First-principles data

[LC-ωPBE-D3(BJ)/SMD//B3LYP-D4 with no outer waters] the aqueous equilibrium [HfF2(OH)2(H2O)2] + HF ⇌ [HfF3(OH)(H2O)2] + H2O (remark: not checked against measurements, and ωB97M-V/SMD's mean absolute error on binding constants is 8.1 log units): log10(Keq) at T = 25 °C = 10.6
[PBE0-D3(BJ)/SMD//B3LYP-D4 with 12 explicit outer waters] the aqueous equilibrium [WO2(OH)2(H2O)2] + Cl⁻ + H⁺ ⇌ [WO2Cl(OH)(H2O)2] + H2O (remark: not checked against measurements, and ωB97M-V/SMD's mean absolute error on binding constants is 1.8 log units): log10(Keq) at T = 25 °C = -2.9
[PBE0-D3(BJ)/SMD//B3LYP-D4 with 12 explicit outer waters] complexation reaction [Si(C6H5O2)(OH)3] + C6H6O2 ⇌ [Si(C6H5O2)2(OH)2] + H2O in aqueous medium, ligand, in any protonation state: catecholate (remark: not checked against measurements, and ωB97M-V/SMD's mean absolute error on binding constants is 1.8 log units): log10(Keq) at T = 25 °C = -2.8
[ωB97M-V/SMD//B3LYP-D4 with 12 explicit outer waters plus a DLPNO-CCSD(T) correction found without them] complexation of aqueous TaO(OH)3(H2O)2 by C5H8O2 to form Ta(C5H7O2)(OH)4 plus 2 H2O, ligand, in any protonation state: acetylacetonate (remark: not checked against measurements, and ωB97M-V/SMD's mean absolute error on binding constants is 1.8 log units): log10(Keq) at T = 25 °C = -0.8